Computed values

crystal	space group	case	functional	remark	result
CaCuSn	No. 62	As-for-Sn substitution (As_Sn), on 1 of 8 sublattice sites	r2SCAN+SOC	doubtful: it includes the strain energy of another functional's geometry	energy of substitution -0.9 eV
Sc3ZrO	No. 8	neutral O vacancy defect (Vac_O) (next to 5 Sc and 1 Zr), 30-site supercell, all Δμ = 0 relative to the elemental phases	HSE06 hybrid DFT	doubtful: it includes the strain energy of another functional's geometry	defect formation energy 5.9 eV
Y2AuCuSi2	P-6m2	neutral Cu vacancy, 24-atom cell	TM	-	DOS near E_F (about ±0.4 eV) 0.452 states/eV per atom
Ca2Pt6Si3	P31m	neutral Ca vacancy, 33-atom cell	HSE06 hybrid DFT	-	DOS near E_F (about ±0.4 eV) 0.311 states/eV per atom
PbCdSe2	No. 160	-	HSE06 hybrid DFT	-	calculated widest DOS gap near the Fermi level E_F 1.712 eV; calculated energy gap between occupied and unoccupied states 1.712 eV
Zr2PtPdCu2In2	No. 115	-	HSE06 hybrid DFT	-	DOS near E_F (about ±0.4 eV) 0.303 states/eV per atom
Bi5Sb3O14	No. 2	-	DFT (PBEsol)	-	strong-absorption onset (α = 10 μm⁻¹) 2.744 eV; reflectance at 589 nm 20.46 %; real part of the complex refractive index at 589 nm 2.622; imaginary refractive index (589 nm) 0.259; real part of the complex refractive index at 193 nm 2.182; imaginary refractive index (193 nm) 1.565
Mg5HfAu6	C2/m	(100) surface, 13.9 Å film	DFT (PBEsol)	-	work function 4.1 eV